Calculated properties

## hydroxylated ZnO(10-10) (wurtzite) with 3.0 terminal OH, 3.0 bridging OH and 3.0 H2O per square nanometre, reaction O-H* + WF6 → O-WF5* + HF (first ligand exchange), A = 1.34 nm² per surface cell
r²SCAN+rVV10 results
remark: other bonds change too
bond distance of the new W-O bond in the product state: 1.78 angstrom